{"formula": "thermal ALD of HfSi on Si-terminated HfSi(210) (axes b < c < a) from HfCpCl3, then SiH4, then H2", "case": "doses: 10 Pa for 2 s then 100 Pa for 10 s then 100 Pa for 10 s, with 5 s purges", "xc": "a mean-field microkinetic model on optB88-vdW//rev-vdW-DF2 (worse than guessing on published processes)", "remark": "this model missed its lab check; the model has no sink for the precursor's carbon, so any that stays limits growth; no growth of HfSi, with solid SiC favoured; that may be false, as this functional puts deposition too far uphill", "net Hf growth per cycle (100 °C) [atoms/nm²]": 0.00, "net Si growth per cycle (100 °C) [atoms/nm²]": 0.00, "net Hf growth per cycle (200 °C) [atoms/nm²]": 0.00, "net Si growth per cycle (200 °C) [atoms/nm²]": 0.00, "net Hf growth per cycle (300 °C) [atoms/nm²]": 0.00, "net Si growth per cycle (300 °C) [atoms/nm²]": 0.00}
{"formula": "reaction IrO(Cp)* → Ir(Cp)* + O* on Ir(100)", "xc": "harmonic transition-state theory on optB88-vdW//rev-vdW-DF2", "remark": "the same calculation in rev-vdW-DF2 missed its lab check on barriers; an adsorbate's ring lies on the surface, and has nearly left its metal", "log10 of the forward rate constant in s⁻¹ (200 °C)": 6.7, "log10 of the forward rate constant in s⁻¹ (300 °C)": 7.7, "log10 of the forward rate constant in s⁻¹ (400 °C)": 8.4}
{"formula": "(110) surface of silicon with every outermost atom terminated by a single hydrogen atom", "case": "etch step (*Si)(*SiH)2Si(NH2) + HCl(g) → (*Si)(*SiH)SiCl(NH2) + *SiH2 (HCl breaking the Si-Si chain bond), 1.25 nm² slab model", "xc": "r2SCAN+rVV10", "remark": "not checked against measurements", "adsorption energy before reaction (negative if bound) [eV]": -0.42, "reaction energy (from the separated reactants to the product) [eV]": 0.77, "reaction energy (from the separated reactants to the product, at the best site found) [eV]": 0.49}
{"formula": "adsorbate-free AlAs(001)-c(4×4)β", "case": "reaction GaCl3(g) → GaCl2* + Cl* (dissociative adsorption) at the two atoms of one dimer (bare As and bare As), middle dimer of its block, 1.28 nm² cell", "xc": "HSE06-D3(BJ)//r2SCAN+rVV10", "remark": "its k-points omit Γ, so the gap may be too wide", "calculated gap of the thin slab with its surface states (before the step) [eV]": 1.64, "highest occupied level of the slab (before the step, relative to vacuum) [eV]": -5.55, "lowest unoccupied level of the slab (before the step, relative to vacuum) [eV]": -3.91, "calculated gap of the thin slab with its surface states (at the transition state) [eV]": 1.26, "calculated gap of the thin slab with its surface states (with the products adsorbed) [eV]": 1.75}
{"formula": "atomic Ni adsorbed on Si-terminated NiSi2(111) precovered with 15.6 Si per nm²", "case": "1.15 nm² cell", "xc": "RPBE//rev-vdW-DF2", "remark": "the same calculation in rev-vdW-DF2 missed its lab check on clean surfaces", "formation energy (against Ni(s)) [eV]": -0.20, "change in adsorption energy from the clean surface (positive if weaker) [eV]": 0.20}
{"formula": "the aqueous cleavage of the Si-O bond of Si(OH)F2-OSiH3 (a cluster model of SiO2) by HF", "case": "1 further explicit water, etchant at 1 mol/L, associative path", "xc": "LC-ωPBE-D3(BJ)/SMD//B3LYP-D4", "remark": "this method missed its lab check; a structure keeps a stray imaginary mode", "Gibbs energy of the fourth transition state relative to the separated reactants (Si-O breaks, 25 °C) [kJ/mol]": 36.0}
{"formula": "rutile germanium(IV) oxide", "case": "rhodium-on-germanium substitution (Rh_Ge), charge 0, spin 1/2, about D2h symmetry, nucleus: Rh with 6 O at 1.93 to 1.95 Å, part of the defect and with the most spin", "xc": "DD-PBE0 on HSE06 geometries", "remark": "transition-metal guests' couplings missed their lab check; the orbital term is left out, and may be large", "isotropic ¹⁰³Rh hyperfine coupling a [MHz]": 42.3, "axial ¹⁰³Rh hyperfine coupling b (A∥ = a + 2b) [MHz]": 23.5}
{"formula": "Mn_3 on F-terminated TiN(111), F filling every site of the next N layer", "case": "before reaction with the surface", "xc": "r2SCAN+rVV10", "remark": "this method missed its lab check; rests on an intact structure that is metastable against reacting with the surface; its magnetic state differs between methods; an idealized termination", "energy of the heaped or upright form less the flat-lying form [eV]": -0.17}
{"formula": "GaN (gallium mononitride)", "case": "germanium–nitrogen complex (Ge_Ga–N_i), lowest-energy structure taken separately for each charge", "xc": "r²SCAN", "remark": "the pair may not be bound; not checked against measurements", "lowest principal value of the elastic dipole (positive if it expands the crystal) (charge +2, Fermi level at the valence band top) [eV]": 12.0, "middle principal value of the elastic dipole (positive if it expands the crystal) (charge +2, Fermi level at the valence band top) [eV]": 15.2, "highest principal value of the elastic dipole (positive if it expands the crystal) (charge +2, Fermi level at the valence band top) [eV]": 22.6}
{"formula": "Ru", "sg": "P63/mmc", "case": "cleavage through a sheet of Au on Ru sites in the (0001) plane, 3.95 Au per nm² or 1 per 4 primitive cells of the plane, neutral cell, cut between atomic planes 2.13 Å apart", "xc": "r²SCAN", "remark": "this method missed its lab check", "change in the relaxed work of separation per Au atom (its segregation energy from the crystal to the new surface, negative if it embrittles) [eV]": -1.73, "relative change in the relaxed work of separation (from the pure crystal's) [%]": -19.1}
{"formula": "Ge (germanium)", "case": "nitrogen–silicon complex (N_Ge–Si_Ge), at the measured lattice, charge -1, Cs symmetry, local vibrational mode: the 3rd highest of 5, mainly a stretch of Ge-Si", "xc": "r²SCAN", "isotope shift of the harmonic wavenumber (³⁰Si in place of ²⁸Si at the defect's Si) [cm-1]": -9.7}
{"formula": "normal As–As bond in the vicinity of the GaAs(001)/Al2O3 interface (GaAs with As termination)", "case": "1.5 Å into the GaAs from interface 2, the lower As-terminated (001) face of GaAs against Al2O3, total charge 0, reaction: As-As + H2O → As-OH + H-As", "xc": "RPBE + transition-state theory with a kT/h prefactor", "remark": "one path at one site in one model; may include a change elsewhere in the stack; more than one step, with one saddle converged; not checked against measurements", "log10 of the zero-point-corrected forward rate per second (at 125 °C)": -16.5, "log10 of the zero-point-corrected forward rate per second (at 400 °C)": -4.2, "log10 of the zero-point-corrected reverse rate per second (at 125 °C)": -3.3, "log10 of the zero-point-corrected reverse rate per second (at 400 °C)": 3.6}
{"formula": "interstitial Pt in fluorinated silica glass (SiOF) containing 7% F", "case": "averaged over the lowest-energy site in each cell", "xc": "r²SCAN", "remark": "not checked against measurements; the glass is a bond-switching model", "transition level above valence band (+2/+1) [eV]": 0.95, "transition level above valence band (+1/0) [eV]": 2.30, "transition level above valence band (0/-1) [eV]": 4.94}
{"formula": "(111)-oriented β-PbF2 surface", "case": "reaction Pb(NMe2)* + F* + Ga(NMe2)3(g) → Pb(NMe2)2* + GaF(NMe2)2(g) at a top Pb atom (originally bonded to 7 F), A = 1.35 nm² per surface cell", "xc": "RPBE//r2SCAN+rVV10", "remark": "not checked against measurements; may include a rearrangement of the surface", "reaction energy of the ligand's uptake [eV]": 1.16}
{"formula": "wet etching of the Si-N bond of Si(NH2)2-NH in ring cluster Si(NH2)2NH(SiH2NH)3 (silicon nitride model) by water", "case": "extra explicit H2O: 3, medium: pure water, mechanism: associative", "xc": "ωB97M-V/C-PCM//B3LYP-D4", "remark": "this method missed its lab check; the change with temperature is unreliable; ωB97M-V's Si-N barriers are far below those from measured etch rates", "log10 of the Eyring rate per bond in s⁻¹ (80 °C, in pure water)": -1.6, "log10 of the Eyring rate per bond in s⁻¹ (160 °C, in pure water)": -0.6}
{"formula": "gaseous PMe2(tBu)⁺", "case": "doublet, cation of: (tert-butyl)dimethylphosphine", "xc": "ωB97X-D3(BJ)", "Hirshfeld charge on the P atom [e]": 0.45, "Hirshfeld charge on each methyl ligand [e]": 0.15, "Hirshfeld charge on the tert-butyl ligand [e]": 0.25, "Hirshfeld spin population on the P atom": 0.71, "Hirshfeld spin population on each methyl ligand": 0.09, "Hirshfeld spin population on the tert-butyl ligand": 0.11}